{"compound": "Si(100)-(2×1) with two H atoms per dimer, one at each end", "system": "C atom (in C5H5; bonded to H and 2 C, and to Si of the surface) of the adsorbed product of the step Si-H* + CoCp2 → Si-C5H5* + CoH(C5H5), coverage 0.85 per nm²", "method": "HSE06 ΔSCF on r2SCAN+rVV10 geometries", "remark": "not checked against measurements; the product may have lower forms", "core-level C 1s binding-energy shift (relative to C bonded to 4 H in gaseous CH4) [eV]": -1.76}
{"compound": "bare CoSi2(111) slab whose topmost trilayer is Si–Co–Si", "system": "C atom (bonded to 2 H, N and C) of intact adsorbed HNEtMe, coverage 0.91 per nm²", "method": "PBEsol ΔSCF on r2SCAN+rVV10 geometries", "remark": "not checked against measurements", "core-level C 1s binding-energy shift (relative to C bonded to 2 H, N and C in gaseous HNEtMe, after adding the adsorbate-free surface's work function) [eV]": -0.11}
{"compound": "(101) surface of α-cristobalite SiO2 with a single-silanol density of 4.9 nm⁻²", "system": "C atom (in a molecule with no bond to the surface; bonded to 3 H and N; one of 4 alike) of intact adsorbed SiH2(NMe2)2, coverage 0.61 per nm²", "method": "HSE06 ΔSCF on r2SCAN+rVV10 geometries", "remark": "not checked against measurements", "core-level C 1s binding-energy shift (relative to C bonded to 3 H and N in gaseous SiH2(NMe2)2) [eV]": 0.40}
{"compound": "monoclinic ZrO2(-111) hydroxylated to 4.5 bridged OH groups/nm²", "system": "C atom (bonded to 3 H and C; one of 4 alike) of intact adsorbed SiH2(NEt2)2, coverage 0.75 per nm²", "method": "HSE06 ΔSCF on r2SCAN+rVV10 geometries", "remark": "not checked against measurements; a bond of the surface opens", "core-level C 1s binding-energy shift (relative to C bonded to 3 H and C in gaseous SiH2(NEt2)2) [eV]": -0.62}
{"compound": "hydroxylated α-Al2O3(0001) surface with 15.3 bridging OH groups per nm²", "system": "C atom (in a molecule with no bond to the surface; bonded to 2 H and 2 C; one of 2 alike) of intact adsorbed 3-hexyne, coverage 0.73 per nm²", "method": "r2SCAN ΔSCF on r2SCAN+rVV10 geometries", "remark": "not checked against measurements", "core-level C 1s binding-energy shift (relative to C bonded to 2 H and 2 C in gaseous hexyne) [eV]": -1.03, "initial-state part of the C 1s shift (relative to C bonded to 2 H and 2 C in gaseous hexyne) [eV]": -0.17, "final-state (screening) part of the C 1s shift (relative to C bonded to 2 H and 2 C in gaseous hexyne) [eV]": -0.86}
{"compound": "(-111)-oriented monoclinic HfO2 after surface hydroxylation (2.3 × 10¹⁴ terminal and 2.3 × 10¹⁴ bridging OH groups/cm²)", "system": "C atom (in C8H20N2OTa; bonded to 3 H and C; C-C 1.52 Å; one of 2 alike) of the adsorbed product of the step O-Ta(NtBu)(NEt2)2* + H2O → O-Ta(NtBu)(NEt2)(OH)* + HNEt2 (earlier: Ta(NtBu)(NEt2)3 binds at O-H and loses NEt2 as HNEt2), coverage 0.76 per nm²", "method": "PBEsol ΔSCF on r2SCAN+rVV10 geometries", "remark": "not checked against measurements; the product may have lower forms", "core-level C 1s binding-energy shift (relative to C bonded to 3 H and C in gaseous Ta(NtBu)(NEt2)3, C-C 1.53 Å) [eV]": 0.48}
{"compound": "bare Cu(111)", "system": "C atom (bonded to 2 H, O and C; one of 4 alike) of intact adsorbed Si(OEt)4, coverage 0.67 per nm²", "method": "r2SCAN ΔSCF on r2SCAN+rVV10 geometries", "remark": "not checked against measurements", "core-level C 1s binding-energy shift (relative to C bonded to 2 H, O and C in gaseous Si(OEt)4, after adding the adsorbate-free surface's work function) [eV]": -0.43, "initial-state part of the C 1s shift (relative to C bonded to 2 H, O and C in gaseous Si(OEt)4, after adding the adsorbate-free surface's work function) [eV]": 1.63, "final-state (screening) part of the C 1s shift (relative to C bonded to 2 H, O and C in gaseous Si(OEt)4, after adding the adsorbate-free surface's work function) [eV]": -2.06}
{"compound": "Si0.5Ge0.5(100), with OH on each dimer's Si and H on its Ge, on alternate sides of the row", "system": "C atom (in C8H25HfN4; bonded to 3 H and N; C-N 1.44 Å; one of 6 alike) of reacted Hf(NMe2)4 (turned into C8H25HfN4 (with H from the slab, on O)), coverage 0.82 per nm²", "method": "HSE06 ΔSCF on r2SCAN+rVV10 geometries", "remark": "not checked against measurements; one random arrangement of the alloy; other products may be lower", "core-level C 1s binding-energy shift (relative to C bonded to 3 H and N in gaseous Hf(NMe2)4, a mean over 8 such atoms) [eV]": -0.67}